LuSi in Cmcm, interstitial C next to a vacancy of Lu, in a hole beside the vacant site
functional: r2SCAN + defect scattering theory
remark: not checked against measurements; probably only metastable against splitting into two defects
Tr(Δρ_0)/(3c) (c → 0): 79.0 μΩ cm per at.%
specific residual resistivity along the a axis (dilute limit): 133 μΩ cm per at.%
dρ_0,b/dc (c → 0): 85.5 μΩ cm per at.%
Δρ_0,c per at.% in the dilute limit: 18.9 μΩ cm per at.%

Cu2Al3 in P-3m1, interstitial nitrogen, displacing one Cu atom from its lattice site
functional: r2SCAN + defect scattering theory
remark: not checked against measurements; less reliable, as a host atom has left its site
Tr(Δρ_0)/(3c) (c → 0): 32.8 μΩ cm per at.%
specific residual resistivity along the a axis (dilute limit): 30.1 μΩ cm per at.%
Δρ_0,c per at.% in the dilute limit: 38.2 μΩ cm per at.%